| formula | system | theory | remark | result |
|---|---|---|---|---|
| bare Mo(110) | surface Mo atom (bonded to 10 Mo, and to 2 C and Ru of the adsorbate; 0.1 Å above the adsorbate-free surface's top heavy atom; one of 2 alike) beside intact adsorbed (2,4-dimethylpentadienyl)(ethylcyclopentadienyl)ruthenium, coverage 0.89 per nm² | RPBE ΔSCF on r2SCAN+rVV10 geometries | its lab check passed, but had no case like this; partly dissociated, with a bond stretched by over 18% | core-level Mo 3d5/2 binding energy (from the Fermi level, calibrated to one measured line) 227.89 eV; core-level Mo 3d5/2 binding-energy shift (relative to the substrate's own line) -0.01 eV |
| amorphous SiO2 with 4.1 OH per nm² | butyl(dimethylamino)dimethylsilane adsorbed, 1.45 nm² cell, gas at 10 Pa | transition-state theory on ωB97M-V//r2SCAN+rVV10 | not checked against measurements; one patch of a glass that a learned potential made; the slab has a lower form | log10 of the equilibrium fractional coverage by the intact molecule, ignoring reactions (250 °C) -4.7 |
| Si | In–Al defect pair (In_Si–Al_Si), charge state 0 | r2SCAN | such values missed their lab check; one k-point can split like atoms by about 0.3 eV; the frozen core may make Si's shifts 10 to 20% too large | initial-state Si 2p binding-energy shift from the perfect crystal (one atom 3.0 Å from the defect's centre, the lower in value of 2 sorts there) -0.37 eV; initial-state Si 2p binding-energy shift from the perfect crystal (mean over 2 atoms 3.0 Å from the defect's centre, the higher in value of 2 sorts there) -0.31 eV; initial-state Si 2p binding-energy shift from the perfect crystal (mean over 3 atoms 3.2 Å from the defect's centre) -0.27 eV; initial-state Si 2p binding-energy shift from the perfect crystal (mean over 2 atoms 4.1 Å from the defect's centre) -0.04 eV; initial-state Si 2p binding-energy shift from the perfect crystal (mean over 3 atoms 4.8 Å from the defect's centre) 0.10 eV; initial-state Si 2p binding-energy shift from the perfect crystal (mean over 3 atoms 4.9 Å from the defect's centre) 0.09 eV |
| aqueous-phase reaction of OH⁻ with Si(OH)F₂-SiH₃ (Si cluster model) that breaks the Si-Si bond | associative alternative to the lowest reaction path identified, at 1 M etchant with 3 more explicit waters | LC-ωPBE-D3(BJ)/SMD//B3LYP-D4 | this method missed its lab check | Gibbs energy barrier at 25 °C (largest rise from the reactants or any minimum reached first) 66.2 kJ/mol |
| bare Ge(001)-(2×1) surface, biaxial strain +1.5% | reaction Si2H6(g) → SiH3* + SiH3* (dissociative adsorption; the two halves go to facing atoms of two dimer rows) at whichever two nearby dimer atoms give the lowest path (bare Ge and bare Ge), cell cross-section 2.64 nm² parallel to the surface | transition-state theory on HSE06-D3(BJ)//r2SCAN+rVV10 | r2SCAN+rVV10 missed its lab check on barriers; a lower path may exist | log10 of the rate of crossing the barrier in s⁻¹ (from the gas at 1 Torr, per free site, 300 °C) -1.8; log10 of the rate of crossing the barrier in s⁻¹ (from the gas at 1 Torr, per free site, 400 °C) -1.4; log10 of the rate of crossing the barrier in s⁻¹ (from the gas at 1 Torr, per free site, 500 °C) -1.0; log10 of the rate constant of crossing the barrier in s⁻¹ (from the adsorbed state, 300 °C) 3.0; log10 of the rate constant of crossing the barrier in s⁻¹ (from the adsorbed state, 400 °C) 4.3; log10 of the rate constant of crossing the barrier in s⁻¹ (from the adsorbed state, 500 °C) 5.3 |
| rutile TiO2 with 1 Al for Ti and 1 Ta for Ti in 8 formula units | lowest arrangement found, (110) film clamped to the lattice of IrO2, space group Cm | PBEsol | not checked against measurements; for one orientation of the dopants | lowest zone-center optical phonon (24-atom cell, no LO-TO splitting) 21 cm-1; highest zone-center optical phonon (24-atom cell, no LO-TO splitting) 855 cm-1 |
| unsupported (110) nanosheet comprising 4 cationic layers of t-ZrO₂ (P42/nmc) | indices referred to a 3.6 × 3.6 × 5.2 Å cell, in-plane lattice parameters optimized, as-cut areas used, clean surfaces, symmetry-constrained | PBEsol on r2SCAN+rVV10 geometries | not checked against measurements | energy of the crystal that it was cut from relative to the bulk monoclinic (P21/c) phase 78.7 meV per cation |
| the gas-phase reaction Zr(MeCp)(OMe)3 → Zr(MeCp)(OMe)2 + OMe | - | a collision-limit estimate on PBE0-D3(BJ) | not checked against measurements | log10 of an upper bound on the high-pressure rate constant in s⁻¹ (200 °C) -27.1; log10 of an upper bound on the high-pressure rate constant in s⁻¹ (300 °C) -19.0; log10 of an upper bound on the high-pressure rate constant in s⁻¹ (400 °C) -13.3 |
| amorphous Al₂O₃ with 7.2 OH per 100 Å² of surface | MoCl5 adsorbed on a full inhibitor layer of aniline (bound by aniline + OH* → C6H6N* + H2O; 4.5 per nm²), cell footprint 1.11 nm² | transition-state theory on HSE06-D3(BJ)//r2SCAN+rVV10 | not checked against measurements; its electronic state is in doubt; one patch of a glass that a learned potential made; the slab has a lower form; with estimated vibrations | Arrhenius activation energy of molecular desorption (400 °C) 0.46 eV; log10 of the rate constant of molecular desorption in s⁻¹ (250 °C) 12.0; log10 of the rate constant of molecular desorption in s⁻¹ (400 °C) 13.1 |
| amorphous TiO₂ with 4.1 OH per 100 Å² of surface | reaction MoO2(acac)2 → MoO2(acac)* + acac* (MoO2(acac)2 = bis(acetylacetonato)dioxomolybdenum), supercell area 1.46 nm², p_gas = 10 Pa | transition-state theory on rev-vdW-DF2//r2SCAN+rVV10 | this method missed its lab check on sticking probabilities; a higher saddle may lie on the way; a lower, reacted state exists; an unconfirmed saddle; an upper limit; crowded by its periodic images; one patch of a glass that a learned potential made; the product can fall back, so it assumes a further step that takes 1 s | log10 of the net rate per site in s⁻¹, ignoring competing reactions (150 °C) 0.1; log10 of the net rate per site in s⁻¹, ignoring competing reactions (250 °C) -2.8; log10 of the net rate per site in s⁻¹, ignoring competing reactions (350 °C) -5.2; log10 of the net rate per site in s⁻¹, ignoring competing reactions (450 °C) -6.9 |
| gas-phase reaction Ru(C2H5)Cp(CO) + SiH3NHSiH3 → RuH(N(SiH3)2)(C2H5)Cp(CO) | second reactant: a molecular model of an imide bridge; surface modeled: silicon nitride | transition-state theory with Eckart tunneling on PW6B95-D3(BJ)//ωB97X-D3(BJ) | not checked against measurements | log10 of the rate constant in cm³ molecule⁻¹ s⁻¹ (100 °C, high-pressure limit) -26.1; log10 of the rate constant in cm³ molecule⁻¹ s⁻¹ (200 °C, high-pressure limit) -24.0; log10 of the rate constant in cm³ molecule⁻¹ s⁻¹ (300 °C, high-pressure limit) -22.6; log10 of the rate constant in cm³ molecule⁻¹ s⁻¹ (400 °C, high-pressure limit) -21.6 |
| Si(001)–SiO₂ interface model 2 | Si atom (bonded to 1 H at 1.65 Å, 1 O at 1.72 Å and 3 Si at 2.39 to 2.43 Å; bonded to the added H; 2.1 Å into the Si from the interface) at interstitial H (charge -1; 3.1 Å into the Si from the interface) in a stack | PBEsol ΔSCF on HSE06 geometries | atoms' shifts narrowly missed their lab check; one small model of the interface; the frozen core made Si's shifts 12% too large in test molecules | core-level Si 2p binding-energy shift (relative to the mean line inside the Si without the defect) 0.24 eV; initial-state part of the Si 2p shift (relative to the mean line inside the Si without the defect) 0.09 eV; final-state (screening) part of the Si 2p shift (relative to the mean line inside the Si without the defect) 0.15 eV |